Computed values

* reaction Si(OH)2F-OSi(OH)3 + HF + HCl (aq, Si-O cleavage, SiO2 cluster model), associative route in 1 M pre-associated etchant with 3 extra explicit solvent waters: r²SCAN-D4/SMD//B3LYP-D4 (remark: this method missed its lab check) Gibbs energy barrier at 25 °C (largest rise from the reactants or any minimum reached first) 33.2 kJ/mol, log10 of the Eyring rate per bond in s⁻¹ (25 °C, 1 mol/L of preassociated etchant) 7.0
* aqueous cleavage of the Zn-O bond of Zn(OH)(H2O)2-OIn(OH)2(H2O) (a cluster model of an oxide of In, Ga, Zn or Sn, such as IGZO or ITO) by F⁻, 3 additional explicit water molecules, 1 M etchant, pathway in which the metal first binds the incoming group: LC-ωPBE-D3(BJ)/SMD//B3LYP-D4 (remark: this method missed its lab check; the metal has fewer neighbors than in many solids, so may react far more easily than its film; the metal may hold too few waters; ωB97M-V's barriers on metals are below measured ones; forms with a further bridge, which can be much lower, were left out) Gibbs energy barrier at 25 °C (largest rise from the reactants or any minimum reached first) 39.0 kJ/mol, log10 of the Eyring rate per bond in s⁻¹ (25 °C, 1 mol/L of etchant) 6.0
* the aqueous oxidation of the Si-Si bond of SiH3-SiH3 (a cluster model of silicon) by H2O2 with HCl, 3 further explicit waters, etchant at 1 mol/L, its parts already together, one-step oxidation: r²SCAN-D4/SMD//B3LYP-D4 (remark: this method missed its lab check) Gibbs energy barrier at 25 °C (largest rise from the reactants or any minimum reached first) 87.8 kJ/mol, log10 of the Eyring rate per bond in s⁻¹ (25 °C, 1 mol/L of preassociated etchant) -2.6
* wet-etch reaction in which aqueous HF2⁻ breaks the Si-Si bond of silicon modeled as a SiH2F-SiH3 cluster, microsolvated by 3 extra waters, 1 mol/L etchant, associative route: ωB97M-V/C-PCM//B3LYP-D4 (remark: this method missed its lab check) Gibbs energy barrier at 25 °C (largest rise from the reactants or any minimum reached first) 65.8 kJ/mol, log10 of the Eyring rate per bond in s⁻¹ (25 °C, 1 mol/L of etchant) 1.3
* aqueous cleavage of the B-O bond of [B(OH)F2-OSiH3]⁻ (a cluster model of borosilicate glass) by acid hydrolysis with H3O⁺, microsolvated by 3 additional H2O, c(etchant) = 1 mol/L, dissociative path: LC-ωPBE-D3(BJ)/SMD//B3LYP-D4 (remark: this method missed its lab check; rough, as its top isn't a saddle) Gibbs energy barrier at 25 °C (largest rise from the reactants or any minimum reached first) 64.5 kJ/mol, log10 of the Eyring rate per bond in s⁻¹ (25 °C, 1 mol/L of etchant) 1.5
* aqueous-phase rupture of the Si–O linkage in Si(OSiH3)2F-OSiH3, a cluster mimicking SiO2, by HF2⁻ in the presence of NH4⁺, associative route in 1 M pre-associated etchant with 3 extra explicit solvent waters: ωB97M-V/SMD//B3LYP-D4 (remark: this method missed its lab check) Gibbs energy barrier at 25 °C (largest rise from the reactants or any minimum reached first) 53.7 kJ/mol, log10 of the Eyring rate per bond in s⁻¹ (25 °C, 1 mol/L of preassociated etchant) 3.4
* F⁻-mediated splitting of SiH(OH)2-GeH3 (SiGe model cluster) at its Si–Ge bond under aqueous conditions, microsolvated by 3 extra waters, 1 mol/L etchant, associative route: ωB97M-V/C-PCM//B3LYP-D4 (remark: this method missed its lab check; ωB97M-V's barriers for Ge and SiGe are far above those from measured etch rates) Gibbs energy barrier at 25 °C (largest rise from the reactants or any minimum reached first) 34.2 kJ/mol, log10 of the Eyring rate per bond in s⁻¹ (25 °C, 1 mol/L of etchant) 6.8
* the aqueous cleavage of the Ge-Si bond of Ge(GeH3)(SiH3)(OH)-SiH3 (a cluster model of SiGe) by HF, 3 further explicit waters, etchant at 1 mol/L, an alternative to the lowest path found, direct path with no adduct: ωB97M-V/SMD//B3LYP-D4 (remark: this method missed its lab check; ωB97M-V's barriers for Ge and SiGe are far above those from measured etch rates) Gibbs energy barrier at 25 °C (largest rise from the reactants or any minimum reached first) 157.9 kJ/mol
* Ge-Si bond breaking by HF(aq) in SiGe modeled as a Ge(SiH3)3-SiH3 cluster, direct mechanism with no adduct intermediate, 3 additional explicit waters, etchant concentration 1 mol/L: ωB97M-V/SMD//B3LYP-D4 (remark: this method missed its lab check; ωB97M-V's barriers for Ge and SiGe are far above those from measured etch rates) Gibbs energy barrier at 25 °C (largest rise from the reactants or any minimum reached first) 202.8 kJ/mol, log10 of the Eyring rate per bond in s⁻¹ (25 °C, 1 mol/L of etchant) -22.7, log10 of the second-order Eyring rate constant per bond in L mol⁻¹ s⁻¹ (25 °C, dilute limit) -22.7
* aqueous cleavage of the Si-O bond of Si(CH3)3-OSi(OH)3 (a cluster model of a silylated oxide or low-k film) by HF with H3PO4, explicit solvation by 3 extra waters, 1 molar etchant in preassociated form, direct channel, not via an adduct: ωB97M-V/C-PCM//B3LYP-D4 (remark: this method missed its lab check) Gibbs energy barrier at 25 °C (largest rise from the reactants or any minimum reached first) 102.6 kJ/mol, log10 of the Eyring rate per bond in s⁻¹ (25 °C, 1 mol/L of preassociated etchant) -5.2
* hydrolysis of the Ga–P bond in the GaP cluster model Ga(OH)2(H2O)-PH2 by H2O in aqueous solution, pure-water hydrolysis, 3 explicit water molecules added: ωB97M-V/SMD//B3LYP-D4 (remark: this method missed its lab check; the metal has fewer neighbors than in many solids, so may react far more easily than its film; the metal may hold too few waters; ωB97M-V's barriers on metals are below measured ones) Gibbs energy barrier at 25 °C (largest rise from the reactants or any minimum reached first) 71.9 kJ/mol, log10 of the Eyring rate per bond in s⁻¹ (25 °C, in pure water) 0.2
* aqueous cleavage of the Ge-Ge bond of GeH2(GeH3)-GeH3 (a cluster model of germanium) by acid hydrolysis with H3O⁺, direct mechanism with no adduct intermediate, 3 additional explicit waters, etchant concentration 1 mol/L: ωB97M-V/C-PCM//B3LYP-D4 (remark: this method missed its lab check; ωB97M-V's barriers for Ge and SiGe are far above those from measured etch rates) Gibbs energy barrier at 25 °C (largest rise from the reactants or any minimum reached first) 205.5 kJ/mol, log10 of the Eyring rate per bond in s⁻¹ (25 °C, 1 mol/L of etchant) -23.2
* scission of the Si-N bond of Si(NHSiH3)2(OH)-NHSiH3 (a Si3N4 model cluster) by HF2⁻ in aqueous solution, associative alternative to the lowest reaction path identified, at 1 M etchant with 3 more explicit waters: ωB97M-V/C-PCM//B3LYP-D4 (remark: this method missed its lab check; ωB97M-V's Si-N barriers are far below those from measured etch rates) Gibbs energy barrier at 25 °C (largest rise from the reactants or any minimum reached first) 75.3 kJ/mol
* hydrolysis of the Si–Ge bond in the SiGe cluster model Si(GeH3)2F-GeH3 by H2O in aqueous solution, microsolvated by 3 additional waters, in pure water, associative channel: LC-ωPBE-D3(BJ)/SMD//B3LYP-D4 (remark: this method missed its lab check; ωB97M-V's barriers for Ge and SiGe are far above those from measured etch rates) Gibbs energy barrier at 25 °C (largest rise from the reactants or any minimum reached first) 97.8 kJ/mol, log10 of the Eyring rate per bond in s⁻¹ (25 °C, in pure water) -4.3
* the aqueous cleavage of the Si-Cl bond of SiCl3-Cl by water, 3 further explicit waters, in pure water, an alternative to the lowest path found, associative path: r²SCAN-D4/SMD//B3LYP-D4 (remark: this method missed its lab check) Gibbs energy barrier at 25 °C (largest rise from the reactants or any minimum reached first) 49.4 kJ/mol
* Si-Ge bond breaking by HF(aq) in SiGe modeled as a Si(GeH3)(OH)2-GeH3 cluster, microsolvated by 3 extra waters, 1 mol/L etchant, associative route: ωB97M-V/SMD//B3LYP-D4 (remark: this method missed its lab check; ωB97M-V's barriers for Ge and SiGe are far above those from measured etch rates) Gibbs energy barrier at 25 °C (largest rise from the reactants or any minimum reached first) 53.7 kJ/mol, log10 of the Eyring rate per bond in s⁻¹ (25 °C, 1 mol/L of etchant) 3.4, log10 of the second-order Eyring rate constant per bond in L mol⁻¹ s⁻¹ (25 °C, dilute limit) 3.4
* the aqueous cleavage of the Si-Si bond of SiH2(SiH3)-SiH3 (a cluster model of silicon) by HF2⁻ with NH4⁺, 3 further explicit waters, etchant at 1 mol/L, its parts already together, associative path: LC-ωPBE-D3(BJ)/SMD//B3LYP-D4 (remark: this method missed its lab check) Gibbs energy barrier at 25 °C (largest rise from the reactants or any minimum reached first) 114.4 kJ/mol, log10 of the Eyring rate per bond in s⁻¹ (25 °C, 1 mol/L of preassociated etchant) -7.2
* the aqueous cleavage of the Ga-O bond of Ga(OH)2(H2O)-OIn(OH)2(H2O) (a cluster model of an oxide of In, Ga, Zn or Sn, such as IGZO or ITO) by HF, 3 further explicit waters, etchant at 1 mol/L, a path on which the metal first binds the new group: PBE0-D3(BJ)/SMD//B3LYP-D4 (remark: this method missed its lab check; the metal has fewer neighbors than in many solids, so may react far more easily than its film; the metal may hold too few waters; ωB97M-V's barriers on metals are below measured ones; forms with a further bridge, which can be much lower, were left out) Gibbs energy barrier at 25 °C (largest rise from the reactants or any minimum reached first) 33.1 kJ/mol, log10 of the Eyring rate per bond in s⁻¹ (25 °C, 1 mol/L of etchant) 7.0
* Si–Si scission by OH⁻(aq) at SiH2-Si in a Si(100) cluster model (edge site, H-terminated Si10 cage), microsolvated by 3 extra waters, 1 mol/L etchant, associative route: PBE0-D3(BJ)/SMD//B3LYP-D4 (remark: this method missed its lab check) Gibbs energy barrier at 25 °C (largest rise from the reactants or any minimum reached first) 57.7 kJ/mol, log10 of the Eyring rate per bond in s⁻¹ (25 °C, 1 mol/L of etchant) 2.7
* H3O⁺-assisted hydrolysis of Si(OH)2F–OSiH3 (a cluster mimicking SiO2) at the Si–O bond in water, associative alternative to the lowest reaction path identified, at 1 M etchant with 2 more explicit waters: ωB97M-V/SMD//B3LYP-D4 (remark: this method missed its lab check; the vibrations don't confirm a saddle; probably too high, as the hydronium must stay beside the bond) Gibbs energy barrier at 25 °C (largest rise from the reactants or any minimum reached first) 81.9 kJ/mol
* the aqueous cleavage of the Ge-Si bond of Ge(OH)2F-SiH3 (a cluster model of SiGe) by HF2⁻, 3 further explicit waters, etchant at 1 mol/L, associative path: ωB97M-V/C-PCM//B3LYP-D4 (remark: this method missed its lab check; B3LYP-D4 and ωB97M-V disagree, so the saddle may be misplaced; ωB97M-V's barriers for Ge and SiGe are far above those from measured etch rates) Gibbs energy barrier at 25 °C (largest rise from the reactants or any minimum reached first) 145.3 kJ/mol, log10 of the Eyring rate per bond in s⁻¹ (25 °C, 1 mol/L of etchant) -12.7
* SiON wet-etch step in which HF2⁻ cleaves the Si-N bond of the model cluster Si(OSiH3)(NH2)2-NHSiH3 in water, microsolvated by 3 extra waters, 1 mol/L etchant, associative route: r²SCAN-D4/SMD//B3LYP-D4 (remark: this method missed its lab check; probably overstates the barrier, as another protonated group would leave first; ωB97M-V's Si-N barriers are far below those from measured etch rates) Gibbs energy barrier at 25 °C (largest rise from the reactants or any minimum reached first) 79.2 kJ/mol, log10 of the Eyring rate per bond in s⁻¹ (25 °C, 1 mol/L of etchant) -1.1
* H3O⁺-assisted hydrolysis of Y(OH)F(H2O)–OY(OH)2(H2O) (a cluster mimicking Y2O3) at the Y–O bond in water, extra explicit H2O: 3, etchant: 1 mol/L, reaction type: hydrolysis: ωB97M-V/C-PCM//B3LYP-D4 (remark: this method missed its lab check; the metal has fewer neighbors than in many solids, so may react far more easily than its film; the metal may hold too few waters; ωB97M-V's barriers on metals are below measured ones; forms with a further bridge, which can be much lower, were left out) Gibbs energy barrier at 25 °C (largest rise from the reactants or any minimum reached first) 53.8 kJ/mol, log10 of the Eyring rate per bond in s⁻¹ (25 °C, 1 mol/L of etchant) 3.4
* Ge-Ge oxidation in Ge(GeH3)(SiH3)(OH)-GeH3 (SiGe model cluster) by H2O2(aq), stepwise oxidation mechanism, 3 additional explicit waters, etchant concentration 1 mol/L: ωB97M-V/SMD//B3LYP-D4 (remark: this method missed its lab check; ωB97M-V's barriers for Ge and SiGe are far above those from measured etch rates) Gibbs energy barrier at 25 °C (largest rise from the reactants or any minimum reached first) 152.4 kJ/mol, log10 of the Eyring rate per bond in s⁻¹ (25 °C, 1 mol/L of etchant) -13.9, log10 of the second-order Eyring rate constant per bond in L mol⁻¹ s⁻¹ (25 °C, dilute limit) -13.9